First-principles data

Q: What does HISS give for a 2D slab of plumboselite (Pb3SeO5) [Cmc2_1] (layer count 1)?
A: The E_vac − E_CBM is 1.94 eV.